HCl-mediated Si–O bond scission in the SiO₂ model cluster Si(OH)₂F-OSiH₃ in water, 3 further explicit waters, etchant at 1 mol/L, its parts already together, direct path with no adduct / ωB97M-V/C-PCM//B3LYP-D4 (remark: this method missed its lab check) / maximum Gibbs energy rise from the reactants or any minimum to a later transition state at 25 °C: 83.1 kJ/mol / base-10 logarithm of the per-bond Eyring rate in s⁻¹ at 25 °C and a pre-associated etchant concentration of 1 mol L⁻¹: -1.8
a-In–Ga–Zn–O with cation ratio In:Ga:Zn = 5:1:3, O atom (bonded to 3 In; 2.64 Å from the defect) at interstitial H (charge -1; as H on metal; nearest metals In at 1.8 Å, In at 2.1 Å, Zn at 2.3 Å, In at 3.2 Å and In at 3.3 Å) / LAK on r2SCAN geometries (remark: such values missed their lab check; a learned potential made the glass; usually not the lowest form at this charge; includes a lasting rearrangement of the glass) / ¹⁷O quadrupolar coupling constant C_Q: 4.17 MHz
bare Ir(111) slab, O atom (in OS; bonded to S, and to Ir of the surface) of reacted SOCl2 (split into OS (on Ir) and 2 × Cl (on Ir)), coverage 0.98 per nm² / r2SCAN+rVV10 (remark: other products may be lower) / O–S bond length: 1.59 Å / distance from adsorbate O to the bonded surface Ir atom: 2.08 Å / height h above the top non-H atom of the adsorbate-free slab: 2.1 Å
an adlayer of SiH on Ni/Si-terminated NiSi(010) (axes b < a < c), 1.16 nm² cell / optB88-vdW//rev-vdW-DF2 (remark: not checked against measurements; a forced packing, past saturation) / ΔEf per adsorbate at 14.7 nm^-2 vs. SiH₄(g) and H₂(g), mean: -0.08 eV
amorphous In-Ga-Zn oxide (In:Ga:Zn = 1:3:6), In atom (bonded to 4 O; to 5 O without the defect; 2.69 Å from the defect) at an O vacancy holding two H (charge +2; as one H on metal and a hydroxyl; the missing O was bonded to 1 In, 1 Ga and 1 Zn; nearest metals Ga at 2.1 Å, Zn at 2.5 Å, In at 2.7 Å, Zn at 3.3 Å and Ga at 3.5 Å) / DFT (r2SCAN) (remark: not checked against measurements; a learned potential made the glass; without the cell's charged background, about 0.2 eV higher per unit of positive charge; with the core hole its sign may differ) / In 1s XPS binding energy shift (initial-state approximation) referenced to the mean of all In sites in the defect-free film: 0.55 eV / initial-state In 1s core-level binding energy shift relative to the same atom in the defect-free structure: 0.64 eV
perovskite-type CaTiO₃, (110) film clamped to the lattice of SrRuO3, space group Pna21, pseudocubic axes a ≤ b, single domain at 0 K and fixed strain / DFT (PBEsol) (remark: the same calculation in r2SCAN+rVV10 missed its lab check; the cell is polar, so this may be a frozen ferroelectric's response; r2SCAN+rVV10 overestimates undoped CaTiO3's permittivity) / out-of-plane εr between E = −1 and +1 MV/cm: 177 / out-of-plane induced polarization at 1 MV/cm: 15.60 μC/cm2 / out-of-plane energy storage density at 1 MV/cm: 7.25 J/cm³
near-interface Si dangling bond with three O back-bonds at SiO₂/Si-strained Si₀.₇₅Ge₀.₂₅(001), 3.6 Å into the amorphous SiO2 from interface 2, total charge 0, reaction: Si-H + H2O → Si-OH + H2 / HSE06 + transition-state theory with a kT/h prefactor (remark: one path at one site in one model; an end point may not be fully relaxed; the products have a lower arrangement; not checked against measurements) / log10 kr (s⁻¹, ZPE-corrected, T = 125 °C): -11.7 / log10 kr (s⁻¹, ZPE-corrected, T = 400 °C): -1.4
gas-phase dissociative electron attachment e⁻ + GeH2(PMe3) → GeH2⁻ + PMe3 / ωB97M-V//ωB97X-D3(BJ) (remark: not checked against measurements) / 0 K thermochemical limit for the reaction: 0.36 eV
gaseous MoO2(Me-amd), name: (N,N'-dimethylacetamidinato)dioxomolybdenum / binary-encounter-Bethe (BEB) theory on Hartree-Fock orbitals with an ωB97M-V threshold (remark: not checked against measurements; Hartree-Fock's electronic state may differ from DFT's) / electron-impact total ionization cross section (TICS) at 8 eV: 0.0352 Å² / electron-impact total ionization cross section (TICS) at 10 eV: 0.387 Å² / electron-impact total ionization cross section (TICS) at 12 eV: 0.856 Å² / electron-impact total ionization cross section (TICS) at 15 eV: 2.14 Å² / electron-impact total ionization cross section (TICS) at 20 eV: 5.78 Å² / electron-impact total ionization cross section (TICS) at 30 eV: 12.0 Å²
K–Cr pair (neutral atoms, isolated), lowest electronic state found / scalar-relativistic r2SCAN / highest occupied orbital eigenvalue εH at 1.1 Å: -3.25 eV / highest occupied orbital eigenvalue εH at 1.2 Å: -3.12 eV / highest occupied orbital eigenvalue εH at 1.3 Å: -2.72 eV / highest occupied orbital eigenvalue εH at 1.4 Å: -2.43 eV / highest occupied orbital eigenvalue εH at 1.5 Å: -2.87 eV / highest occupied orbital eigenvalue εH at 1.6 Å: -3.00 eV
one Co atom adsorbed on the Cu(100) slab with an applied equibiaxial tensile strain of 1.5% / r2SCAN+rVV10 (remark: this method missed its lab check on metal adatoms) / adsorption energy relative to the free atom (negative = bound): -3.456 eV
zinc-blende BAs, substitutional Fe on the B site, charge +1, no free-carrier scattering, 1e20 defects/cm³ / PBEsol (partly with r2SCAN force constants) + T-matrix and Boltzmann transport (remark: the same calculation in r2SCAN missed its lab check on dopants that give free carriers; from a small supercell, whose images affect the defect strongly) / lattice thermal conductivity κL at room temperature in the mass-only approximation for defect scattering: 323 W m-1 K-1 / lattice thermal conductivity at room temperature with defect scattering from force-constant changes only: 193 W m-1 K-1
α-Al₂O₃ (R3̄c, no. 167), substitutional C on the Al site paired with a missing O atom, charge +1, atom: Al with 5 O at 1.81 to 1.94 Å, 2.0 Å from the defect / r2SCAN ΔSCF (remark: such values missed their lab check, which had only other elements) / Al 2p core-level shift relative to the perfect crystal: 0.77 eV / initial-state term of ΔEB(Al 2p) (defective minus perfect crystal): 0.89 eV / final-state relaxation contribution to the Al 2p BE shift from the perfect-lattice value: -0.12 eV
Ge(001)-(2×1) surface covered with adsorbed hydrogen, band of the Ge-H stretch of GeH bonded to two Ge (one mode per cell) at the reacting site after the step H* + H* → H2(g) (with both atoms from the first of two neighbouring top atoms that aren't dimerised (GeH-H and GeH-H); each site atom also has an outer H), 2.6 nm² cell / rev-vdW-DF2 (remark: the product may have lower forms) / harmonic vibrational frequency: 1964 1/cm
gas-phase dissociative ionization e⁻ + Ga(CH2Ph)Cl2 → GaCl2⁺ + CH2Ph + 2 e⁻ / PBE0-D3(BJ)//ωB97X-D3(BJ) (remark: not checked against measurements) / 0 K thermochemical limit for the reaction: 10.73 eV
Si(CH3)3(N(C(CH3)(NCH(CH3)2))(CH(CH3)2)) adsorbed on Co(0001) / r2SCAN+rVV10//rev-vdW-DF2 (remark: the same calculation in rev-vdW-DF2 missed its lab check) / adsorption energy E_ads (negative = bound): -1.17 eV / formation energy (gas-phase reference states: CH₄, NH₃, SiH₄, H₂): 7.06 eV